DFT results

With PBEsol, we obtain for CaMgZn2Se4 (P1) a hole eff. mass (directional harmonic avg.) of 0.387 m₀ and an energy difference ΔE with respect to the Amm2 ordered configuration of -10.79 meV/atom.
Calculations on Sc3CoGaAl2SnGe (Ima2, orthorhombic) with PBEsol yield a N(E) within ~0.4 eV of E_F of 0.398 states/eV per atom.
Calculations on Mg4Zn2STe5 (P3m1, trigonal) with r²SCAN yield an enthalpy of formation of -0.76 eV per atom.
With PBEsol, we obtain for Be3Hg3SeTe5 (P3m1, trigonal) an enthalpy of formation of -0.19 eV per atom.
With r²SCAN, we obtain for BaMgInGa2 (F222) a ρ of 5.442 g/cm3, an average nearest-neighbor distance of 2.867 Å, a cell length a of 6.562 Å, a unit-cell parameter b of 11.69 Å, a unit cell dimension c of 19.85 Å and a mean distance d_avg of the 4 nearest atoms from the In site of 2.860 Å.
With LDA, we obtain for Lu4InGaN2 (P-6m2, hexagonal) (remark: doubtful: it includes the strain energy of another functional's geometry) an enthalpy of formation of -1.27 eV per atom.
Calculations on W2NbAl5 (I4/mmm, tetragonal) with PET-OMAD-S (machine-learned potential) yield a Hill shear modulus of 58.52 GPa, a Young's modulus E in the Hill approximation of 155.6 GPa, a stiffness matrix element C11 of 206.4 GPa, a stiffness matrix element C12 of 182.8 GPa, a stiffness matrix element C13 of 93.01 GPa and a stiffness matrix element C33 of 226.9 GPa.
With PET-OMat-S (machine-learned potential), we obtain for RhMn3Ag2 (Pm) (remark: doubtful) a mean atomic volume of 15.8 Å³ per atom.
Calculations on MgB2GeO6 (R-3, rhombohedral) with HSE06 yield an enthalpy of formation of -2.41 eV per atom.
Calculations on Hf3Ir (Pm-3n, cubic) with PBEsol yield an enthalpy of formation of -0.46 eV per atom.
Calculations on Sn4Te3SeH4I4 (R3m) with r2SCAN+rVV10 (remark: doubtful: the gap is so narrow that the bands may be inverted) yield a hole eff. mass (directional harmonic avg.) of 0.816 m₀.
With PBEsol, we obtain for FrK2AgAu2As2 (C2/m, monoclinic) an optical constant k at λ = 193 nm of 1.194.